Within HSE06 hybrid DFT, perovskite NaMgH₃ (remark: with a line 66% as strong at 361 cm⁻¹) is found to have a wavenumber of the strongest Raman band above 50 cm⁻¹ at the HSE06 level of 555 cm-1.